- Cd<sub>3</sub>HgZn<sub>2</sub>Te<sub>6</sub> [P1, no. 1]: DFT (PBEsol) computed widest gap near the Fermi level 0.450 eV, computed gap between filled and empty levels 0.450 eV
- titanite-type CaGe2O5 [C2/c], Re substituting for Ca, 16.7% Re: HSE06 hybrid DFT (remark: doubtful: the result may have an error that comes from the set-up or the analysis) largest spin moment on one atom 1.802 μB
- SnGe<sub>6</sub>Se<sub>5</sub>Te<sub>2</sub> [Imm2, no. 44]: MS-B86bl (remark: doubtful: the gap is so narrow that the bands may be crossed or inverted) computed band gap 0.07 eV
- delta-Pd2Al3 [P-3m1], Zr substituting for Al (6-fold site), 3.7% Zr: optB88-vdW density of states within about 0.4 eV of the Fermi level 0.252 states/eV per atom